Calculated properties

formula	system	functional	remark	areal density of Hf(film)–Mo(electrode) contacts [per nm²]	minimum d(Hf–Mo) across the interface (film Hf, electrode Mo) [Å]	average Hf(film)–Mo(electrode) contact distance [Å]	areal density of Zr(film)–Mo(electrode) contacts [per nm²]	minimum d(Zr–Mo) across the interface (film Zr, electrode Mo) [Å]	average Zr(film)–Mo(electrode) contact distance [Å]
a shorted capacitor of polar (Pca21) Hf0.5Zr0.5O2 (001) between Mo(110) electrodes	8 cation planes thick, ordered alloy, bcc Mo strained to fit the film, abrupt single-domain model, polarization counted from cubic fluorite, with 1/2 N added for each outermost cation at its top interface, polarized toward the top interface, at the interface that the polarization points toward	r2SCAN+rVV10	not checked against measurements	13.9	2.82	3.34	15.1	2.90	3.39